Q: What does DFT (r2SCAN) give for rhombohedral Pd3PtAl3Si (R3, #146)?
A: The density is 9.07 g/cm³, the energy above competing phases is 18 meV/atom, the cohesive energy is 5.05 eV/atom and the states at Fermi level is 0.22 per eV per atom.

Task: estimate the DFT (r2SCAN) result for tetragonal silver(I) perrhenate (I41/a, #88).
Answer: density 7.12 g/cm³, energy above competing phases -147 meV/atom and cohesive energy 4.99 eV/atom
When it is measured, the density is 7.05 g/cm³ (298 K).

Task: estimate the DFT (r2SCAN) result for double perovskite strontium yttrium niobate.
Answer: density 5.34 g/cm³, energy above competing phases -34 meV/atom and cohesive energy 6.51 eV/atom

Task: estimate the r²SCAN+rVV10 result for Cs2GeTe3 (C2/m).
Answer: density 4.54 g/cm³, energy above competing phases 14 meV/atom and cohesive energy 2.99 eV/atom

Task: estimate the r²SCAN+rVV10 result for cubic Ca5B3N6 (Im-3m, #229).
Answer: density 2.68 g/cm³, energy above competing phases 36 meV/atom, cohesive energy 5.51 eV/atom and states at Fermi level 0.37 per eV per atom

Task: estimate the r²SCAN+rVV10 result for monoclinic CuNbO3 (C2/m, #12).
Answer: density 5.11 g/cm³, energy above competing phases 52 meV/atom and cohesive energy 6.03 eV/atom

Task: estimate the DFT (r2SCAN) result for trigonal CsAsTeO6 (P312, #149).
Answer: density 4.75 g/cm³, energy above competing phases -40 meV/atom and cohesive energy 3.94 eV/atom

Task: estimate the DFT (r2SCAN) result for NaInCl3 (P21).
Answer: density 3.15 g/cm³, energy above competing phases 19 meV/atom and cohesive energy 3.05 eV/atom